First-principles data

r²SCAN run on titanium rhenium oxide TiReO4 [C2/m] finished: ρ = 7.75 g/cc, decomposition energy ΔEd (compound minus competing phases) = 44 meV per atom, E_coh = 6.37 eV atom⁻¹
r2SCAN+rVV10 run on scandium sulfide Sc2S5 [P-1] finished: ρ = 2.69 g/cc, decomposition energy ΔEd (compound minus competing phases) = 43 meV per atom, E_coh = 4.94 eV atom⁻¹, electronic DOS g(EF) = 0.04 per eV per atom
r²SCAN run on calcium magnesium iron telluride CaMgFeTe3 [P4mm] finished: ρ = 4.85 g/cc, decomposition energy ΔEd (compound minus competing phases) = 311 meV per atom, E_coh = 3.27 eV atom⁻¹
r²SCAN run on TiVNi4Zn2Sb4 [P-42m] finished: ρ = 7.73 g/cc, decomposition energy ΔEd (compound minus competing phases) = 12 meV per atom, E_coh = 3.78 eV atom⁻¹, electronic DOS g(EF) = 0.47 per eV per atom
r2SCAN+rVV10 run on intermetallic SnBi [P-3m1] finished: ρ = 7.53 g/cc, E_coh = 2.95 eV atom⁻¹, electronic DOS g(EF) = 0.117 per eV per atom
r²SCAN run on lead platinum selenide PbPtSe [P213] finished: ρ = 12.01 g/cc, decomposition energy ΔEd (compound minus competing phases) = 19 meV per atom, E_coh = 4.14 eV atom⁻¹, electronic DOS g(EF) = 0.07 per eV per atom
r2SCAN+U run on Fe2SiO4(PO4) [Pmma] finished: ρ = 3.87 g/cc, decomposition energy ΔEd (compound minus competing phases) = 137 meV per atom, electronic DOS g(EF) = 0.16 per eV per atom
r2SCAN+U run on Mn2SiO5 [Pnnm] finished: ρ = 3.72 g/cc